{"formula": "quartz (silica)", "sg": "P3₂21", "case": "F_O–Zr_Si center, charge -1, atom: O with 1 Si at 1.60 Å and 1 Zr at 1.96 Å, 2.0 Å from the defect", "xc": "PBEsol ΔSCF on r2SCAN geometries", "remark": "such values missed their lab check", "O 1s core-level shift relative to the perfect crystal [eV]": -2.12}
{"formula": "H/NiSi₂(111) adlayer system with atomic H on the Si termination", "case": "slab area 1.15 × 10⁻¹⁴ cm² per cell", "xc": "rev-vdW-DF2", "remark": "the surface itself rearranges", "work function at a coverage of 15.6 per nm² [eV]": 4.55, "adsorbate Bader charge, averaged over the adlayer, at 15.6 adsorbates/nm² [e]": -0.52, "work function at a coverage of 18.2 per nm² [eV]": 4.52, "adsorbate Bader charge, averaged over the adlayer, at 18.2 adsorbates/nm² [e]": -0.52, "work function at a coverage of 23.4 per nm² [eV]": 4.57, "adsorbate Bader charge, averaged over the adlayer, at 23.4 adsorbates/nm² [e]": -0.54}
{"formula": "amorphous carbon-doped silicon oxide (SiCOH) with a methyl/Si molar ratio of two thirds (represented by Si₂₇C₁₈O₄₅H₅₄)", "case": "reaction Si-O + H2S → Si-SH + H-O of one molecule with one Si-O bond, attack on Si bonded to 4 O, cleaving one typical 1.62 Å bond to O that bridges 2 Si at 139°", "xc": "r2SCAN+rVV10", "remark": "the glass is a bond-switching model; rough, as the saddle's unstable mode wasn't resolved", "ΔZPE‡ relative to the separated gas molecule and glass host [eV]": 0.05}
{"formula": "dissociative electron ionisation of an isolated NSi₂H₆ molecule giving neutral SiH₃NSiH₂, H⁺ and 2 outgoing electrons", "case": "parent molecule: disilylaminyl radical", "xc": "CCSD(T)//ωB97X-D3(BJ)", "remark": "not checked against measurements", "thermochemical threshold at 0 K [eV]": 15.26}